| formula | symmetry | case | functional | remark | electron affinity (EA) [eV] | experiment |
|---|---|---|---|---|---|---|
| MnTlAsI6(11-20) slab | P312, No. 149 | slab thickness = 3.7 Å | HSE06 | - | 4.12 | - |
| Ag2GeS3(001) slab | P2_1/c, No. 14 | slab thickness = 11.7 Å | HSE06 | - | 3.47 | - |
| strontium calcium copper phosphide SrCaCu2P2 | P-3m1, No. 164 | (11-20) surface plane, slab thickness = 6.0 Å | PBEsol | - | 3.46 | - |
| scheelite-type sodium perrhenate(001) slab | - | slab thickness = 11.5 Å | HSE06@PBE | - | 4.06 | - |
| lithium aluminum gallium oxide Li3AlGa2O6 | Cm, No. 8 | (010) surface plane, slab thickness = 13.8 Å | r2SCAN | - | 3.91 | - |
| potassium sodium gallium arsenide K2NaGaAs2 | - | (010) slab, around 7 angstroms thick, outermost potassium swapped out for rubidium | PBEsol | - | 1.27 | - |
| ZnCdGe2O6(001) slab | C2/c, No. 15 | slab thickness = 10.6 Å | r2SCAN | - | 4.87 | - |
| ReSeTe | - | S substituting for Se (site 1 of 2) in a sheet, 1 in 12 | PBEsol | doubtful | 3.81 | - |
| hafnium platinum sulfide Hf3PtS8 | - | neutral S-site vacancy (site 2 of 4) in a sheet, supercell size: 36 atoms | PBEsol | - | 4.94 | - |
| HgZnO2 | R-3m | (11-20) surface, 8.0 Å film | HSE06 | - | 3.71 | - |
| potassium silver vanadium oxide KAg2VO4 | I-42m, No. 121 | (100) surface plane, slab thickness = 8.7 Å | HISS | - | 3.35 | - |
| USb2O6 | C2/m, No. 12 | two-dimensional (2D) nanosheet, 2-layer | HISS | - | 2.98 | - |
| ordered Mg0.2Cd0.8O(110) slab | I4/mmm, No. 139 | slab thickness = 9.3 Å | PBEsol | - | 4.69 | - |
| CoTeO3 (cobalt tellurite) | Pnma, No. 62 | (001) surface plane, slab thickness = 7.9 Å | HISS | not the ground state | 2.67 | - |
| SnGe3 | I-42d | (110) surface, 10.4 Å film, hydrogen-capped | mBEEF | - | 3.88 | - |
| zinc indium tin antimonide ZnIn2SnSb4 | I-42m, No. 121 | (100) surface plane, slab thickness = 12.8 Å | PBEsol | - | 4.43 | - |
| ramsdellite titanium dioxide(100) slab | Pnma, No. 62 | slab thickness = 14.1 Å | MS2 | - | 5.07 | TiO2 (phase not stated): electron affinity = 4.2 eV (approximate, solar cell photoanode) |
| Ga2Al2PSb3 | Cm | (010) surface, 10.5 Å film | HSE06 | - | 4.10 | - |
| ordered K0.6Na0.4I(010) slab | Immm, No. 71 | slab thickness = 10.3 Å | r²SCAN+D3(BJ)-ATM | - | 1.34 | - |
| Pb4S2SeTe | R-3m | (10-10) surface, 6.2 Å film | r²SCAN+rVV10 | - | 4.16 | - |
| TiSiO4 (titanium orthosilicate) | P6_3mc, No. 186 | (10-10) surface plane, slab thickness = 4.8 Å | HSE06 | - | 5.07 | - |
| SnS (tin monosulfide) | P4/nmm, No. 129 | (001) surface plane, slab thickness = 17.2 Å | PBEsol | - | 3.59 | SnS (Pnma): electron affinity = 3.65 eV (single crystal, 300 K, XPS and IPES) |
| calcium zinc oxide Ca2ZnO3 | Immm, No. 71 | (100) surface plane, slab thickness = 9.7 Å | r²SCAN+D3(BJ)-ATM | - | 2.00 | - |
| ordered Cd0.2Zn0.8S(100) slab | Imm2, No. 44 | slab thickness = 3.8 Å | HSEsol | - | 3.12 | - |
| Ga5InTe4S2 | Cm, No. 8 | two-dimensional (2D) nanosheet, 3-layer | PBEsol+D3(BJ) | doubtful | 4.05 | - |
| rubidium lithium rhodium hydride Rb2LiRhH6 | P-3m1, No. 164 | (11-20) surface plane, slab thickness = 11.8 Å | LDA | - | 1.88 | - |
| Hg2SnSiAs4 | I-4 | (100) surface, 15.0 Å film | PBEsol | - | 4.27 | - |
| cesium sodium zinc sulfide CsNaZnS2 | - | (001) slab, film thickness ~8 Å, plane indexed on the ordered lattice | PBEsol+D3(BJ) | - | 2.29 | - |
| Sr3SeTe2(001) slab | Immm, No. 71 | slab thickness = 13.8 Å | PBEsol | - | 2.93 | - |
| BiSF | Pnma, No. 62 | two-dimensional (2D) nanosheet, layer count 1 | HSE06+D3(BJ) | - | 3.63 | - |
| lanthanum yttrium copper oxide LaYCu2O4 | P-3m1, No. 164 | (11-20) surface plane, slab thickness = 3.7 Å | HISS+SOC | - | 1.44 | - |
| yttrium silver selenide YAgSe2 | P-42_1m, No. 113 | (001) surface plane, slab thickness = 12.8 Å | TASK | - | 2.82 | - |